First-principles data

Crystal  Space group  Case  Functional  Calculated band gap [eV]
W2IrNi  Pmmm  on the lattice of W2CoNi  revTPSS  0.00
Li2Sr6SbAsO12  R-3  +1.6% biaxial strain in the (11-20) plane, other dimensions held  HSE06@PBE  4.68